DFT results

We ran r²SCAN on In on Sn's site in rutile SnO2 [P42/mnm] (charge -1) (remark: such values missed their lab check, which had only other elements) and found that its Sn 3d binding-energy shift from the defect-free crystal in the initial-state approximation (average of 2 atoms 3.2 Å from the defect center) is -0.52 eV and its Sn 3d binding-energy shift from the defect-free crystal in the initial-state approximation (average of 3 atoms 3.7 Å from the defect center) is -0.37 eV.